DFT results

At the r2SCAN+rVV10 level, tetrakis(dimethylamido)zirconium adsorbed on a full inhibitor layer of acetylacetone (enol) (bound by Hacac → C5H7O2* + ½ H2; 2.7 per nm²), less one molecule per cell, on clean W(110) surface (1.48 nm² cell) shows a nearest-neighbour distance from the molecule's N to surface W of 2.38 angstrom, a z(Zr, precursor) − z(top heavy atom, undisturbed layer) of 1.4 angstrom and a net molecular charge in the adsorbed state (Bader partitioning) of -0.01 e.